CeNiAl (No. 189), compare: mixture by PBEsol against the same mixture -> PBEsol energy relative to the mixture of competing phases -54 meV/atom
γ-CsSnBr3 by HSEsol -> cell volume per atom 38 Å^3/atom